Computed values

GGA-PBEsol gives CoNi7 in P-6m2 a shear modulus (Hill average) of 93.75 GPa, a Young's modulus (Hill average) of 247.8 GPa, an elastic constant C11 of 380.4 GPa, an elastic constant C12 of 170.1 GPa, an elastic constant C13 of 142.6 GPa and an elastic constant C33 of 409.6 GPa.
rVV10 gives C<sub>2</sub>H<sub>9</sub>N<sub>4</sub>Te<sub>4</sub>P in Cc (under 2.5 GPa pressure) (remark: without LO-TO splitting) a highest zone-center phonon frequency of 3416 cm⁻¹.